Simulation summary

Formula; Space group; Case; Method; Energy relative to the unstrained cell [meV/atom]; Mean in-plane stress, positive in tension [GPa]
1T-HfSe2; P-3m1; -3.6% biaxial strain in the (0001) plane; rVV10; 29.50; -5.267